{"compound": "Zr3Ir3GaSi2(11-21)", "space_group": "P-62m", "method": "DFT-PBEsol", "surface energy [J/m²]": 2.17}
{"compound": "Ra2P(001)", "space_group": "I-42d", "method": "r2SCAN+D4", "work function [eV]": 2.26}
{"compound": "In2TeSe2", "space_group": "R3m", "method": "DFT-r2SCAN", "density [g/cm³]": 5.55, "energy above competing phases [meV/atom]": 38, "cohesive energy [eV/atom]": 3.00}
{"compound": "LiCuNiMn3O8", "space_group": "P213", "method": "r2SCAN+U", "bulk modulus [GPa]": 156}